DFT results

amorphous In-Ga oxide (In:Ga = 1:1), O atom (neighbours Ga at 1.83 Å (which has 4 O), Ga at 1.92 Å (4 O), Ga at 1.96 Å (3 O); 3.3 Å from the defect) at an O vacancy (charge 0; the missing O was bonded to 3 In and 1 Ga; nearest metals Ga at 1.6 Å, In at 2.1 Å, In at 2.6 Å, In at 2.6 Å and Ga at 3.6 Å)
functional: r²SCAN
remark: not checked against measurements; a learned potential made the glass; with the core hole its sign may differ
O 1s XPS binding energy shift (initial-state approximation) referenced to the mean of all O sites in the defect-free film: 0.73 eV
initial-state contribution to the O 1s binding energy shift, referenced to the same atom with no defect present: -0.35 eV

amorphous In-Zn oxide (In:Zn = 2:1), O atom (bonded to 3 In; 3.15 Å from the defect) at an O vacancy (charge +2; the missing O was bonded to 3 In; nearest metals In at 2.0 Å, In at 2.5 Å, In at 3.4 Å, In at 3.5 Å and In at 3.7 Å)
functional: r²SCAN
remark: not checked against measurements; a learned potential made the glass; without the cell's charged background, about 0.2 eV higher per unit of positive charge; with the core hole its sign may differ
O 1s XPS binding energy shift (initial-state approximation) referenced to the mean of all O sites in the defect-free film: -0.49 eV
initial-state contribution to the O 1s binding energy shift, referenced to the same atom with no defect present: -0.25 eV

amorphous In-Ga-Zn oxide (In:Ga:Zn = 3:2:1), O atom (bonded to 1 In, 1 Ga and 1 Zn; 2.78 Å from the defect) at an O vacancy holding one H (charge +1; as H on metal; the missing O was bonded to 1 In, 2 Ga and 1 Zn; nearest metals Ga at 1.8 Å, In at 2.0 Å, Ga at 2.6 Å, Zn at 3.1 Å and Ga at 3.2 Å)
functional: r²SCAN
remark: not checked against measurements; a learned potential made the glass; without the cell's charged background, about 0.2 eV higher per unit of positive charge; with the core hole its sign may differ
O 1s XPS binding energy shift (initial-state approximation) referenced to the mean of all O sites in the defect-free film: 0.05 eV
initial-state contribution to the O 1s binding energy shift, referenced to the same atom with no defect present: 0.23 eV

amorphous In-Ga-Zn oxide (In:Ga:Zn = 4:2:3), O atom (bonded to 2 Ga and 1 Zn; 3.34 Å from the defect) at an O vacancy (charge 0; the missing O was bonded to 1 In, 1 Ga and 1 Zn; nearest metals Ga at 1.7 Å, Zn at 1.9 Å, In at 2.4 Å, Zn at 3.0 Å and Zn at 3.5 Å)
functional: r²SCAN
remark: not checked against measurements; a learned potential made the glass; with the core hole its sign may differ
O 1s XPS binding energy shift (initial-state approximation) referenced to the mean of all O sites in the defect-free film: 0.14 eV
initial-state contribution to the O 1s binding energy shift, referenced to the same atom with no defect present: 0.09 eV

amorphous Ga-Zn oxide (Ga:Zn = 5:1), O atom (bonded to 2 Ga and 1 Zn; 3.07 Å from the defect) at interstitial H (charge -1; as a hydroxyl; nearest metals Zn at 2.5 Å, Ga at 2.5 Å, Ga at 2.6 Å, Ga at 2.6 Å and Ga at 2.8 Å)
functional: r²SCAN
remark: not checked against measurements; a learned potential made the glass; metals trap two of the electrons; without the cell's charged background, about 0.2 eV higher per unit of positive charge; with the core hole its sign may differ
O 1s XPS binding energy shift (initial-state approximation) referenced to the mean of all O sites in the defect-free film: -0.17 eV
initial-state contribution to the O 1s binding energy shift, referenced to the same atom with no defect present: 0.20 eV

amorphous gallium-zinc oxide (1:5 Ga:Zn), O atom (bonded to 4 Zn; 3.99 Å from the defect) at an O vacancy holding one H (charge -1; as H on metal; the missing O was bonded to 5 Zn; nearest metals Zn at 2.0 Å, Zn at 2.0 Å, Zn at 2.2 Å, Zn at 2.4 Å and Zn at 2.5 Å)
functional: r²SCAN
remark: not checked against measurements; a learned potential made the glass; it may ionize in a larger cell; metals trap two of the electrons, and in HSE06 such forms are almost never as stable as charge +1; without the cell's charged background, about 0.2 eV higher per unit of positive charge; with the core hole its sign may differ
O 1s XPS binding energy shift (initial-state approximation) referenced to the mean of all O sites in the defect-free film: -0.16 eV
initial-state contribution to the O 1s binding energy shift, referenced to the same atom with no defect present: -0.05 eV

amorphous indium-zinc oxide (1:1 In:Zn), O atom (bonded to 1 In and 3 Zn; 2.70 Å from the defect) at an O vacancy holding one H (charge +1; as H on metal; the missing O was bonded to 1 In and 3 Zn; nearest metals Zn at 2.0 Å, In at 2.2 Å, Zn at 2.3 Å, In at 3.0 Å and Zn at 3.1 Å)
functional: r²SCAN
remark: not checked against measurements; a learned potential made the glass; includes a lasting rearrangement of the glass; without the cell's charged background, about 0.2 eV higher per unit of positive charge; with the core hole its sign may differ
O 1s XPS binding energy shift (initial-state approximation) referenced to the mean of all O sites in the defect-free film: -0.08 eV
initial-state contribution to the O 1s binding energy shift, referenced to the same atom with no defect present: 0.25 eV

non-crystalline Ga2O3, O atom (bonded to 3 Ga; 3.33 Å from the defect) at interstitial H (charge +1; as a hydroxyl; nearest metals Ga at 2.4 Å, Ga at 2.7 Å, Ga at 3.1 Å, Ga at 3.3 Å and Ga at 3.3 Å)
functional: r²SCAN
remark: not checked against measurements; a learned potential made the glass; without the cell's charged background, about 0.2 eV higher per unit of positive charge; with the core hole its sign may differ
O 1s XPS binding energy shift (initial-state approximation) referenced to the mean of all O sites in the defect-free film: 0.74 eV
initial-state contribution to the O 1s binding energy shift, referenced to the same atom with no defect present: 0.27 eV